{"formula": "diffusion of the pair of substitutional Cl and a vacancy on Al sites along the Σ3 (112)[1-10] symmetric tilt grain boundary in CsCl-type NiAl", "xc": "DFT (PBEsol)", "remark": "not checked against measurements; the defect's lowest form includes an antisite, and might come apart", "segregation energy from the same defect in bulk NiAl (negative if bound) [eV]": -1.23}